Computed values

SrAuAs (strontium gold arsenide) (P63/mmc, no. 194), biaxial ε∥ = -3%, (10-10) plane
functional: vdW-DF-C09
volume: 23.4 Å³/atom

intermetallic NiRuCuAl (F-43m, no. 216)
functional: MACE-MPA-0 (machine-learned potential)
volume: 12.5 Å³/atom